DFT results

Lu₂Ga₂SiGe₃O₁₄ in C2/m by HSE06 hybrid DFT (remark: doubtful: it includes the strain energy of another functional's geometry) -> ΔE_mix vs. R3̄m Lu₄SiGe₃O₁₄ and R3̄m Ga₄SiGe₃O₁₄ -6.907 meV/atom